Q: What does r2SCAN give for YSi2N3 (P-31m)?
A: The net spin moment is 0.00 μ_B/atom.

Task: estimate the r2SCAN result for Sc2RhO5 (No. 13).
Answer: ρ_calc 4.87 g/cm3, energy above the lowest-energy combination of other phases 134 meV per atom and energy of cohesion 6.10 eV per atom

Task: estimate the r²SCAN+rVV10 result for CaBi(PO4)Cl2 (No. 2).
Answer: volume per atom 17.9 Å³ per atom

Q: What does r2SCAN give for Ta2MoN5 (No. 63)?
A: The volume per atom is 12.6 Å³ per atom.

Q: What does r2SCAN give for BaLaV4As4 (P4/mmm)?
A: The ρ_calc is 6.21 g/cm3, the energy above the lowest-energy combination of other phases is 53 meV per atom, the energy of cohesion is 4.54 eV per atom and the D(EF) is 0.51 per eV per atom.

Q: What does r2SCAN give for Ru2Cu3 (No. 164)?
A: The net spin moment is 0.00 μ_B/atom.

Task: estimate the HSE06 result for Cs2Au2CdBi2 (No. 139).
Answer: computed bandgap 0.00 eV

Q: What does r²SCAN+U give for Ba2ZrMoO6 (No. 139)?
A: The computed smallest direct gap is 0.75 eV.

Task: estimate the r2SCAN result for the (11-2) BiGaO3 surface (No. 8).
Answer: surface formation energy 0.86 J m-2

Task: estimate the r²SCAN+rVV10 result for RuNF2 (C2/m).
Answer: E_f -1.29 eV per atom

Task: estimate the r2SCAN result for MnPd5 (No. 191).
Answer: modulus of rigidity 48 GPa and Young's modulus (Y) 129 GPa

Q: What does r2SCAN give for the (150) MnFeB surface (No. 63)?
A: The surface formation energy is 2.54 J m-2.

Q: What does r2SCAN give for Li2Si2O5·10H2O (C2)?
A: The modulus of rigidity is 20 GPa and the Young's modulus (Y) is 48 GPa.

Task: estimate the r²SCAN+rVV10 result for the (111) ScHg2Sn surface (No. 123).
Answer: surface formation energy 0.88 J m-2

Task: estimate the r2SCAN result for Sr3Ge2O7 (No. 139).
Answer: bulk elastic modulus 152 GPa

Task: estimate the r²SCANh result for silver antimonate (AgSbO3) (No. 201).
Answer: E_f -1.11 eV per atom

Task: estimate the r²SCAN+rVV10 result for Sr2Sb (I4/mmm).
Answer: modulus of rigidity 23 GPa and Young's modulus (Y) 55 GPa

Q: What does r2SCAN give for BaAlO2(O2) (No. 1) (remark: the magnetic order is undecided)?
A: The largest local moment is 0.40 μB and the magnetisation μ0M is 0.06 T.

Task: estimate the r2SCAN result for cubic spinel zinc silicate.
Answer: net spin moment 0.00 μ_B/atom

Q: What does r2SCAN give for calcium nitride (Ca3N2) (No. 155)?
A: The net spin moment is 0.00 μ_B/atom.

Task: estimate the r2SCAN result for CaY4Zn5 (P4/mmm).
Answer: bulk elastic modulus 58 GPa

Task: estimate the r2SCAN result for WOs9 (No. 194).
Answer: ρ_calc 22.19 g/cm3, energy above the lowest-energy combination of other phases -2 meV per atom, energy of cohesion 8.14 eV per atom and D(EF) 0.56 per eV per atom

Task: estimate the r²SCAN+U result for CaBiFeO4 (No. 107).
Answer: volume per atom 12.8 Å³ per atom

Task: estimate the PBEsol+DMFT at 600 K with a fixed double counting, paramagnetic result for CoNiPd2 (No. 187) (double counting: fixed, bands: pbesol, kelvin: 600).
Answer: DMFT gap in the paramagnetic phase 0.0 eV, mass enhancement m*/m from DFT+DMFT 3.46, Sommerfeld coefficient γ per formula unit from DMFT 140.3 mJ/(mol K²), max. long-lived local moment mz (DMFT, PM phase) 1.73 μB and max. local √⟨m_z²⟩ (DMFT) 1.97 μB